First-principles data

Rb₂LiCmI₆ (space group Fm3̄m, cubic)
functional: r2SCAN+rVV10 shifted to the HSE06 gap
long-wavelength refractive index: 1.89
high-frequency dielectric constant ε_∞: 3.56
589 nm refractive index: 1.94
Abbe number V_d: 23
direct absorption edge (α = 1 μm⁻¹): 4.13 eV
theoretical absorption onset relative to the band gap: 0.11 eV

K3PoF (space group Pm-3m)
functional: r2SCAN+rVV10 shifted to the HSE06 gap
long-wavelength refractive index: 1.99
high-frequency dielectric constant ε_∞: 3.96
589 nm refractive index: 2.13
direct absorption edge (α = 1 μm⁻¹): 2.76 eV
theoretical absorption onset relative to the band gap: 0.02 eV
direct absorption edge (α = 10 μm⁻¹): 3.51 eV